First-principles data

compound	case	theory	remark	electron affinity [eV]
GeSb₂Se₄	atomically thin sheet, -0.8% biaxial strain in its plane	HSE06@PBE	doubtful	4.43
Y₂MgH₈	atomically thin sheet	GGA-PBEsol	-	4.04
Sb₂S₃	atomically thin sheet, +1.5% biaxial strain in its plane	GGA-PBEsol	-	4.36
WTe₂	atomically thin sheet, +1.6% uniaxial strain in its plane, at right angles to a shortest lattice vector	GGA-PBE	-	3.79
Sb₂SeTe₂	atomically thin sheet, +0.5% biaxial strain in its plane	GGA-PBEsol	doubtful	4.74
GaSBr	atomically thin sheet, +1% biaxial strain in its plane	PBEsol+SOC	-	4.89
Bi₂SeTe₂	atomically thin sheet	HSE	-	4.56
ordered GeS₁.₅Se₀.₅	atomically thin sheet	r²SCAN	doubtful	5.84
LaOBiS₂	atomically thin sheet, +1.6% biaxial strain in its plane	HSE06@PBE	-	4.31
InS	atomically thin sheet	PBEsol+D3	-	4.39
ordered W₀.₅Mo₀.₅S₂	atomically thin sheet	GGA-PBE	-	4.10
BiSbSe₃	atomically thin sheet, +4% biaxial strain in its plane	rev-vdW-DF2	doubtful	5.80
ordered Hf₀.₅Zr₀.₅Se₂	atomically thin sheet, +1% biaxial strain in its plane	GGA-PBE	-	5.06
ordered Hf₀.₅Zr₀.₅SnSe₄	atomically thin sheet, on the lattice of HfZrSn2S8	r²SCAN	-	5.07
SnHfS₄	atomically thin sheet	r²SCAN	-	6.27
ordered InSe₀.₅S₀.₅	atomically thin sheet	r²SCAN	doubtful	4.23
ordered MoSSe₀.₅Te₀.₅	atomically thin sheet	LDA	doubtful	3.65
BiSbSeTe₂	atomically thin sheet, +3.2% uniaxial strain in its plane, at right angles to a shortest lattice vector	GGA-PBE	doubtful	4.79
SnZrN₂Cl₂	atomically thin sheet, -1% biaxial strain in its plane	HSE06@PBE	-	5.10
GeSb₂STe₃	atomically thin sheet, -1.6% uniaxial strain along a shortest lattice vector	GGA-PBEsol	doubtful	4.17
ordered MoSe₀.₅S₁.₅	atomically thin sheet	LDA	doubtful	4.03
MoS₂	atomically thin sheet, +3% biaxial strain in its plane	GGA-PBE	-	4.74
WS₂	atomically thin sheet	GGA-PBEsol	-	3.79
GeSe	atomically thin sheet, +2.25% uniaxial strain along a shortest lattice vector	GGA-PBE	-	3.52